Computed values

| Crystal | Symmetry | Case | Theory | Remark | ΔE_f [eV atom⁻¹] |
|---|---|---|---|---|---|
| KTl2Bi | Fm-3m | - | revPBE | doubtful: it includes the strain energy of another functional's geometry | -0.19 |
| ordered Si0.25Ge0.75O2 | P3m1 | - | DFT-PBEsol | - | -1.78 |
| HfNbMo2Co4Si4 | Pm | - | DFT (LDA) | - | -0.76 |
| Ag2NiSn | P4/nmm | - | PET-OMat-S (machine-learned potential) | - | -0.03 |
| LaMnAs | P4/nmm | - | DFT-PBEsol | - | -0.70 |
| Mg2Zn3S3Se2 | R3m | - | optB88-vdW | doubtful: it includes the strain energy of another functional's geometry | -1.09 |
| Cd6S3TeSe2 | P31m | - | vdW-DF-cx | - | -0.57 |
| HfSnS4 | Pc | - | TPSS | doubtful: it includes the strain energy of another functional's geometry | -0.88 |
| Sr3ZrHf2O9 | Cmmm | - | revPBE | doubtful: it includes the strain energy of another functional's geometry | -3.10 |
| Mg3Zn2O5 | I4/mmm | - | MACE-MPA-0 (machine-learned potential) | - | -2.27 |
| MgCdZr2Ni4In2 | Amm2 | - | DFT-PBEsol | - | -0.28 |
| Sb2S3 | C2/m | nanosheet, 1 monolayer | PET-OMat-S+D3(BJ) (machine-learned potential) | - | -0.29 |
| Hg2ZnTe3 | Imm2 | - | DFT (r2SCAN) | - | -0.31 |
| PdNiGe | P4/nmm | - | DFT-PBEsol | - | -0.51 |
| Co3Ni2Si10 | R-3m | - | PET-OMat-S (machine-learned potential) | - | -0.42 |
| CdZn3Se3Te | Cm | - | SevenNet-0 (machine-learned potential) | - | -0.61 |
| ordered PtGe0.5Si0.5 | Cm | - | MACE-MPA-0 (machine-learned potential) | - | -0.58 |
| Ca3Ag3SbP2 | P-62m | - | r²SCAN+D3(BJ) | - | -0.85 |
| ordered Hf0.5Ti0.5 | C2/m | - | DFT-PBEsol | doubtful: it includes the strain energy of another functional's geometry | 0.04 |
| C14 ZrOs2 | - | - | DFT-PBEsol | - | -0.37 |
| CsRbO6Cl2 | R3m | - | LAK | doubtful: it includes the strain energy of another functional's geometry | -0.87 |
| alpha-SnO | - | nanosheet, 1 monolayer | vdW-DF-cx | - | -1.27 |
| Ge5SiP6 | Cm | - | MACE-MPA-0+D3(BJ) (machine-learned potential) | - | -0.03 |
| Mg3H2Cl4 | I4/mmm | - | DFT-PBEsol | - | -1.21 |